optB86b-vdW run on Sn2La4I3 (No. 164) finished: formation energy = -1.1 eV/atom
r²SCAN run on Sn4Pd8DyLi3 (No. 123) finished: formation energy = -0.7 eV/atom
optB86b-vdW run on ilmenite NaBiO3 (R-3) finished: formation energy = -1.3 eV/atom
r²SCAN run on Sn8Ge56Cl (P-42m), no spin finished: formation energy = 0.1 eV/atom
r²SCAN run on TaSi (Cmcm), no spin finished: formation energy = -0.4 eV/atom
r²SCAN run on Zr4MnBi2 (I4/mcm) finished: formation energy = -0.4 eV/atom
r²SCAN run on MoTaTi4 (No. 12) finished: formation energy = 0.0 eV/atom
r2SCAN+rVV10 run on SnCs2Se3 (No. 12) finished: formation energy = -1.1 eV/atom